First-principles data

[HSE06] orthorhombic cesium rubidium silver antimonide CsRbAgSb [Ama2], biaxially strained by -1.5% in the (001) plane: calculated min. direct gap = 1.873 eV
[vdW-DF-C09] monoclinic Sr2Ca4TeSe5 [C2]: calculated min. direct gap = 2.636 eV
[AM05] orthorhombic ordered Mg0.75Zn0.25O [Cmmm], at 8 GPa: calculated min. direct gap = 3.642 eV
[PBEsol] zinc-blende Si0.5Ge0.5, at 4.5 GPa: calculated min. direct gap = 2.150 eV
[BEEF-vdW] rhombohedral Sr2AsCl [R-3m]: calculated min. direct gap = 1.440 eV
[TASK] orthorhombic Rb2AuBi intermetallic [Cmcm]: calculated min. direct gap = 2.075 eV
[revPBE0] half-Heusler TiPdGe: calculated min. direct gap = 2.728 eV
[LDA] tetragonal ordered Sc0.25In0.25Al0.5N [P-4m2], biaxially strained by +2.4% in the (001) plane: calculated min. direct gap = 2.097 eV
[HSE12s] tetragonal lithium zirconium sulfide Li4ZrS4 [I-42m]: calculated min. direct gap = 4.374 eV, hole conductivity effective mass (directional harmonic mean) = 1.569 m_0
[rMGGAC] monoclinic ordered Mg0.5Cd0.25Zn0.25Se [Cm]: calculated min. direct gap = 2.955 eV
[HSE03] rhombohedral CsAcSeTe [R3m]: calculated min. direct gap = 2.843 eV
[HSE06] rhombohedral In7PAs6 [R3m]: calculated min. direct gap = 0.474 eV, hole conductivity effective mass (directional harmonic mean) = 0.076 m_0
[HSE06] ZrMo2O8 [Pmn21]: calculated min. direct gap = 4.787 eV
[LDA] trigonal PbCdSSe [P3m1]: calculated min. direct gap = 1.242 eV
[RS-DDH] tetragonal potassium thallium vanadium selenide K2TlVSe4 [I-42m]: calculated min. direct gap = 2.462 eV
[M06-2X] rhombohedral sodium telluride NaTe [R3m]: calculated min. direct gap = 3.245 eV
[PBEsol] tetragonal ordered Ga0.5Al0.5P0.5Sb0.5 [P-4m2]: calculated min. direct gap = 0.314 eV
[HSE06] rhombohedral Mo3Te5Se [R3]: calculated min. direct gap = 0.813 eV
[PBEsol] orthorhombic barium silver gold sulfide BaAgAuS2 [Cmme]: calculated min. direct gap = 0.518 eV
[DD-r2SCANH] rock-salt MgSe, -4.5% [111] uniaxial strain: calculated min. direct gap = 4.109 eV [measured: unstrained MgSe (zincblende, F-43m): band gap 4.0 eV]
[CAM-B3LYP] tetragonal Cu2GaAsSe4 [I-42m]: calculated min. direct gap = 3.469 eV
[SCAN+rVV10] hexagonal TlGaSSe [P6_3mc], under biaxial strain of +3.6% in the (0001) plane, other dimensions fixed: calculated min. direct gap = 0.439 eV
[HSE06] monoclinic calcium scandium lithium sulfide CaScLiS3 [C2/m]: calculated min. direct gap = 2.527 eV
[SCAN] zinc-blende ZnS, biaxially strained by +0.5% in the (111) plane: calculated min. direct gap = 2.588 eV [measured: unstrained ZnS (β, F-43m): band gap 3.54 eV (300 K)]
[r2SCAN+D3(BJ)-ATM] KAgAu2Se2 [C2/m]: calculated min. direct gap = 1.988 eV
[HSE06] orthorhombic ordered In0.5Ga0.5S [Pmn2_1]: calculated min. direct gap = 2.648 eV
[rev-vdW-DF2] tetragonal LuSF [P4/nmm] (remark: doubtful: the cell isn't fully relaxed): calculated min. direct gap = 1.252 eV
[HSE06] hexagonal sodium zinc phosphide NaZnP [P-6m2]: calculated min. direct gap = 1.679 eV
[HSE06] CdIn2PbCl6 [R3]: calculated min. direct gap = 3.678 eV
[DD-r2SCANH] orthorhombic Ag3Cl2At [Imm2]: calculated min. direct gap = 2.765 eV
[HSE06] monoclinic beryllium zinc selenide BeZn3Se4 [Pm], biaxially strained by +1.6% in the (010) plane: calculated min. direct gap = 2.697 eV
[HSE06] rhombohedral indium gallium magnesium oxide InGaMgO4 [R3m]: calculated min. direct gap = 3.880 eV